First-principles data

optB88-vdW//rev-vdW-DF2 run on surface step MoCl5* + B* → MoCl4* + BCl* on an Mo(110) slab carrying 23.2 preadsorbed B atoms per nm², slab cell with a surface area of 1.12 nm² (remark: the same calculation in rev-vdW-DF2 missed its lab check on clean surfaces' barriers; an adsorbed state may be short-lived; the barrier may be too low, as DFT didn't follow the whole path; DFT didn't follow the whole path) finished: activation energy of the reverse reaction from the separately adsorbed products = 3.20 eV
optB88-vdW//rev-vdW-DF2 run on reaction H2* → 2 H* on Ru(0001) precovered with 2.5 chd per nm², 1.59 nm² cell, chd: 1,3-cyclohexadiene (remark: the same calculation in rev-vdW-DF2 missed its lab check on clean surfaces' barriers) finished: activation energy of the reverse reaction from the separately adsorbed products = 0.72 eV, apparent activation barrier, referenced to the gas-phase reactant = -0.17 eV